[PBE+D3(BJ)] O1-nickel(IV) oxide (remark: doubtful): lattice constant c = 4.394 Å
[PBEsol] rhombohedral GaAl4P4As (space group R3m, #160), at 6 GPa: static dielectric constant = 10.7
[PBEsol] YScGaN3 (space group Imm2), at 15 GPa: volume = 11.0 Å³/atom
[PET-OMat-S (machine-learned potential)] rhombohedral FeCo3S8 (space group R-3, #148): volume = 13.7 Å³/atom